Computed values

In experiments on ZnSe (F-43m), the density is 5.27 g/cm³ (300 K). When ZnSe in P6₃/mmc is calculated with r²SCAN, the ρ is 6.321 g/cc, the nearest-neighbor distance averaged over all atoms is 2.667 Å, the lattice parameter along the a axis is 3.780 Å, the c-axis lattice parameter is 6.129 Å and the smallest separation between any zinc atom and another atom is 2.667 Å.
When Rb2NaBi in P63/mmc is calculated with BEEF-vdW (remark: doubtful: the result may have an error that comes from the set-up or the analysis; without LO-TO splitting), the highest Γ-point phonon frequency is 162 cm^-1.
When InSc₅N₆ in P4/mmm (-1% biaxial strain in the (001) plane) is calculated with GGA-PBEsol, the strain energy is 3.329 meV per atom and the mean in-plane stress σ∥ (positive = tensile) is -4.706 GPa.
When FeAuClBr₃ in P1 is calculated with rev-vdW-DF2, the largest local spin magnetic moment μ_spin is 3.599 μB.